Formula, Symmetry, Case, Method, Remark, Result
elementary step CH3CH2C* + * → CH3CHC* + H* on Ru(10-15), -, -, harmonic transition-state theory on optB88-vdW//rev-vdW-DF2, the same calculation in rev-vdW-DF2 missed its lab check on barriers, "lg(k_fwd/s⁻¹) at 200 °C 9.1; lg(k_fwd/s⁻¹) at 300 °C 9.7; lg(k_fwd/s⁻¹) at 400 °C 10.1; log10 of the reverse rate constant in s⁻¹ at 300 °C, per site at unit coverages 5.9"
InGaZnO4 (IGZO), P2/m, "silicon atom occupying a gallium lattice site adjacent to a zinc antisite on the gallium site, Ga and Zn ordered in rows, charge +1, spin 1/2, about C1 symmetry, nucleus: O with 2 Ga at 1.91 to 2.14 Å and 2 Zn at 1.98 to 2.01 Å, 2.64 Å from the atom with the most spin", DD-PBE0 on HSE06 geometries, -, isotropic hyperfine parameter a for ¹⁷O -11.5 MHz; A_dip(¹⁷O) (A∥ = A_iso + 2A_dip) -11.1 MHz; nuclear quadrupole coupling constant of ¹⁷O -2.47 MHz; net spin within the atom's Voronoi cell 0.061 electrons
the reaction CCH2CHC* + O* → CCHCHC* + OH* on Rh(211), -, -, r2SCAN+rVV10//rev-vdW-DF2, not checked against measurements; the slab's lower magnetic state isn't used, "reaction energy E_rxn, non-interacting separate adsorbates -0.54 eV"
gaseous c-C5F10, -, name: decafluorocyclopentane, ωB97M-V//ωB97X-D3(BJ), -, F 2p character of the orbital vacated on vertical ionization 57 %; C 2p character of the orbital vacated on vertical ionization 36 %; residual weight of the vertically ionized orbital after projecting out the occupied free-atom shells 5 %; root-mean-square (RMS) radius of the orbital from which the electron is removed in vertical ionization 1.9 Å
"hydroxylated (111) surface of bixbyite In2O3 with 3.4 bridging OH groups per nm², following adsorption of 2.3 HF per nm²", -, "reaction HF(g) → HF(surface, split or whole), A = 1.78 nm² per surface cell", HSE06//r2SCAN+rVV10, "not checked against measurements; a rebuilt layer, which a real surface needn't reach", "integral reaction energy at this coverage, averaged from zero coverage -1.37 eV; interval-averaged reaction energy (coverage from 1.1/nm² to the current coverage) -1.31 eV"
S substituting for Cu at the coincidence interface of Al-terminated θ-CuAl2(001) with TiN(001), -, "one solute atom per 0.72 nm², matched at 1:4 surface cells, rotated by 0°, TiN strained by 0.3% and 0.3%", r²SCAN, "this method missed its lab check; an idealized interface, with no sites tried inside the TiN", "effect of solute on work of separation, per solute atom, Rice-Wang (positive = cohesion-enhancing, negative = embrittling), CuAl2-side fracture surface carrying the solute -1.72 eV; solute effect on work of separation, ΔW_sep per unit area, solute on the CuAl2 cleavage surface -0.38 J m-2"
"F atom transfer from adsorbed SiH2F to the Si-terminated NiSi2(111) surface, leaving SiH2*", -, -, harmonic transition-state theory on RPBE//rev-vdW-DF2, -, "lg(k_fwd/s⁻¹) at 200 °C 2.4; lg(k_fwd/s⁻¹) at 300 °C 4.1; lg(k_fwd/s⁻¹) at 400 °C 5.2; log10 of the reverse rate constant in s⁻¹ at 300 °C, per site at unit coverages 4.0"
adsorbed Cl atom on the bare (100) surface of NiO, -, surface coverage 0.73 /nm², r2SCAN+rVV10, no Hubbard U, Bader net charge on the adsorbed molecule or its fragments -0.66 e; E_vac(after adsorption) − E_vac(before adsorption) 0.98 eV; absolute Hirshfeld spin moment of the adsorbate 0.03 Bohr magnetons
CH3CC_ads → CH2CC_ads + H_ads on silicon-terminated tetragonal MoSi2(112), -, -, harmonic transition-state theory on optB88-vdW//rev-vdW-DF2, the same calculation in rev-vdW-DF2 missed its lab check on barriers; the surface itself rearranges, "lg(k_fwd/s⁻¹) at 200 °C -3.8; lg(k_fwd/s⁻¹) at 300 °C -0.8; lg(k_fwd/s⁻¹) at 400 °C 1.2; log10 of the reverse rate constant in s⁻¹ at 300 °C, per site at unit coverages 2.1"
interstitial hydrogen near the interface between amorphous SiO2 and amorphous InGaZnO4 in model 2, -, "4.0 Å from interface 2 in a-SiO2, bonded to 1 O for q = +1 and to 1 Si for q = -1", r²SCAN, one site in one model; one charge is only metastable; its depth differs with its charge; the same calculation in HSE06 missed its lab check, Fermi level above the amorphous InGaZnO4 VBM at which charge states +1 and 0 have equal formation energy 4.64 eV; Fermi level above the amorphous InGaZnO4 VBM at which charge states +1 and -1 have equal formation energy 3.16 eV
"MeSH adsorbed on Co(0001), with a full layer of H in fcc hollows", -, "coverage 1.19 per nm², intact", r2SCAN+rVV10, not checked against measurements, ΔE_ads (negative means binding) -0.31 eV
bare Mo(110), -, "reaction MoCp2H2 → C10H11Mo* + H* (by C-H scission; MoCp2H2 = bis(cyclopentadienyl)dihydridomolybdenum) at a full inhibitor layer of bis(dimethylamino)dimethylsilane (bound by SiMe2(NMe2)2 → SiC6H17N2* + ½ H2; 2.0 per nm²), 1.54 nm² cell", r2SCAN+rVV10, "not checked against measurements; the inhibitors move aside, over an unknown barrier; the top may be a constrained point on the way into the layer", "E_TS relative to the separated reactants 0.78 eV; ΔE_TS = E_TS(with inhibitor) − E_TS(without inhibitor), best site on each surface 3.88 eV"
gaseous Rh(C2H4)(CO)⁻, -, "singlet, anion of: carbonyl(ethylene)rhodium", ωB97X-D3(BJ), -, Rh Hirshfeld charge -0.09 e; q_Hirshfeld(C2H4) -0.49 e; Hirshfeld charge on the CO ligand -0.42 e
"free-standing ZrO2 slab (parent phase: polar orthorhombic Pca21, orientation: (011), cation layers: 12)", -, "polar along c, F⁻ addition (positive face) paired with O-to-F exchange (negative face), 1 of each per cell, in-plane area 38 Å²", r2SCAN on r2SCAN+rVV10 geometries, "not checked against measurements; rough, as the bare film leaves this phase", ΔE_rxn per surface charge pair for bare slab + HF → modified slab + H2O -2.267 eV
chlorine-covered silicon (001) 2×1 surface, -, "reaction P(SiH3)3(g) + Cl* → P(SiH3)2* + SiH3Cl(g) (exchange with a surface group; the two bonds swap partners) at a surface Ge atom next to Ge, lateral cell area of 2.36 nm²", ωB97M-V//r2SCAN+rVV10 with a CCSD(T) cluster correction, not checked against measurements, "energy of adsorption before reaction, with negative values for bound states -0.39 eV; energy of the separated products relative to the separated reactants -0.51 eV; ΔE_rxn from the separated reactants to the adsorbed products, prior to desorption -0.35 eV"
rearranged form of bare β-Si3N4(0001), -, "recoil ejection of N from the surface, kick along the outward normal to the N atom, which has 3 N-Si bonds to the surface and lies 0.46 Å below the highest atom, 1.50 nm² cell at 0 K, one trajectory after a recoil of 11.79 eV", r2SCAN molecular dynamics, -, ΔPE at 67.49 fs 10.09 eV
bare monoclinic-phase HfO2 (001) substrate, -, "Cl atom (bonded to Mo) of intact adsorbed MoO2Cl2, at a coverage of 0.95/nm²", r2SCAN+rVV10, "the surface is metastable, as it has a lower form; partly dissociated, with a bond stretched by over 18%; at best metastable, as a reacted form is lower; a bond of the surface opens", r(Cl-Mo) 2.28 Å; vertical distance above the highest heavy atom of the adsorbate-free surface 2.9 Å
amorphous SiO2 with 4.1 OH per nm², -, "C atom (in C5H13O2Si; bonded to 3 H and O; one of 2 alike) of the adsorbed product of the step O-H* + Si(nPr)(OMe)3 → O-Si(nPr)(OMe)2* + MeOH, coverage 0.69 per nm²", r2SCAN ΔSCF on r2SCAN+rVV10 geometries, "not checked against measurements; one small patch, and a learned potential made the glass; the surface is metastable, as it has a lower form; the product may have lower forms", core-level C 1s binding-energy shift (relative to C bonded to 3 H and O in gaseous Si(nPr)(OMe)3) 0.24 eV; initial-state part of the C 1s shift (relative to C bonded to 3 H and O in gaseous Si(nPr)(OMe)3) 0.83 eV; final-state (screening) part of the C 1s shift (relative to C bonded to 3 H and O in gaseous Si(nPr)(OMe)3) -0.59 eV
wurtzite aluminum nitride, -, "carbon in an interstitial position, charge -2, Cs symmetry, local vibrational mode: the 2nd highest of 2", r²SCAN, may lie within the host's longitudinal optical band, "mode kinetic energy fraction on the defect C 0.34; modal KE fraction (N neighbour, 1.53 Å from defect C) 0.31; modal KE fraction (Al neighbour, 1.80 Å from defect C) 0.10; kinetic energy distribution (KED) fraction for one aluminum atom in the vicinity of the defect 0.06; angle between the c axis and the displacement of the defect C atom 61 °"
a-SiCN:H with 39 at.% H (modeled as Si36N22C28H54), -, "reaction Si-CH3 + H2 → Si-H + CH4 of one molecule with one Si-CH3 bond, attack on Si bonded to 2 N and 2 C, cleaving one 1.87 Å bond to C that carries 3 H and 1 Si, at 109°, 110° and 114° to that bond, site chosen for low TS energy", r2SCAN+rVV10, the glass is a bond-switching model; other bonds change too, "zero-point energy (ZPE) contribution to the transition state energy, referenced to the isolated molecule and the empty glass 0.11 eV"
the reaction Al(N(CH3)2)2* → Al(N(CH3)2)* + N(CH3)2* on Al-terminated θ-CuAl2(001), -, -, rev-vdW-DF2, the surface itself rearranges, Al-N separation at the saddle point for the dissociating bond 3.64 Å; magnitude of the TS imaginary frequency with the slab atoms held fixed 59 cm^-1; zero-point energy correction to the forward activation energy -0.05 eV
single interstitial Ge atom in a-InGaZnO4, -, "charge +4 e, most stable site in each amorphous cell, cell-averaged", r²SCAN, this method missed its lab check; a learned potential made the glass, nearest-neighbor distance of Ge 1.75 Å
vacuum-separated Hf0.5Zr0.5O2 (110) slab containing 8 cation planes and constructed from the tetragonal structure (space group P42/nmc), -, "indexed on a 3.6 × 3.6 × 5.2 Å cell, Hf and Zr in alternate planes, in-plane lattice relaxed, with areas as cut, bare", r2SCAN+rVV10, not checked against measurements, lower principal in-plane strain from the bulk's lattice (positive if tensile) -2.07 %; higher principal in-plane strain from the bulk's lattice (positive if tensile) -0.53 %; energy gained by relaxing the in-plane lattice 13.7 meV per cation
c-silicon, -, "carbon in an interstitial position, q = +1, S = 1/2, n_def = 1 × 10²⁰ cm⁻³, no scattering by free electrons or holes", PBEsol (partly with r2SCAN force constants) + T-matrix and Boltzmann transport, "the same calculation in r2SCAN missed its lab check on dopants that give free carriers; leaves out scattering by the defect's spin or reorientation; from a small supercell, whose images affect the defect strongly", mean phonon-defect scattering rate at 1 THz (force-constant perturbation only) 0.69 ns⁻¹; mean phonon-defect scattering rate at 1.5 THz (force-constant perturbation only) 6.0 ns⁻¹; mean phonon-defect scattering rate at 2 THz (force-constant perturbation only) 77 ns⁻¹; mean phonon-defect scattering rate at 3 THz (force-constant perturbation only) 140 ns⁻¹; mean phonon-defect scattering rate at 4 THz (force-constant perturbation only) 88 ns⁻¹; mean phonon-defect scattering rate at 6 THz (force-constant perturbation only) 96 ns⁻¹